Calculated properties

Ni3AuN (space group Pm-3m) / OFR2 (remark: the magnetic order is undecided) / maximum local magnetic moment 0.18 Bohr magnetons / volume magnetization μ0M 0.13 T / magnitude of the spin polarization at the Fermi level 28 % / energy gain of the FM state over the most stable alternative spin configuration 3 meV per magnetic atom
BaCu2Te2 (space group Pnma) / r²SCAN / bulk modulus B0 52 GPa